According to LAK, Yb2O2Te (P-3m1) (at 3 GPa) (remark: 4f levels left out) has a directionally averaged hole effective mass (harmonic mean) of 0.361 m₀.

At the r2SCAN level, O5Sc2Sr3Te (P4/mmm, No. 123) shows a directionally averaged hole effective mass (harmonic mean) of 0.659 m₀, an arithmetic mean of the Voigt and Reuss shear moduli of 49.15 GPa, a Young's modulus E in the Hill approximation of 124.5 GPa, a C11 of 177.2 GPa and a C12 of 94.91 GPa.

According to PBEsol, Br2ClCs2Hg2I3 (Pm, No. 6) (remark: doubtful) has a directionally averaged hole effective mass (harmonic mean) of 1.977 m₀.

According to PBEsol, NaLaTi2O6 (sodium lanthanum titanium oxide) (R3, No. 146) has a directionally averaged hole effective mass (harmonic mean) of 2.504 m₀.

At the optPBE-vdW level, BaAl2O4 (barium aluminum oxide) (P6322, No. 182) (remark: doubtful) shows a directionally averaged hole effective mass (harmonic mean) of 3.236 m₀.

At the r2SCAN level, Mg6SnSSe6 (R3m) shows a directionally averaged hole effective mass (harmonic mean) of 0.945 m₀, an arithmetic mean of the Voigt and Reuss shear moduli of 42.00 GPa, a Young's modulus E in the Hill approximation of 103.8 GPa, a C11 of 117.2 GPa and a C12 of 38.16 GPa.

At the BEEF-vdW level, CIn2N2O2 (P63/mmc, No. 194) (remark: doubtful) shows a directionally averaged hole effective mass (harmonic mean) of 1.581 m₀.

According to vdW-DF-C09, Ba2PbTiO6 (barium lead titanium oxide) (Fm-3m, No. 225) ((001) biaxial strain, ε = +1%) has a directionally averaged hole effective mass (harmonic mean) of 1.216 m₀, a ΔE vs. the undeformed cell of 2.619 meV atom⁻¹ and a half-trace of the in-plane stress tensor (compression negative) of 2.850 GPa.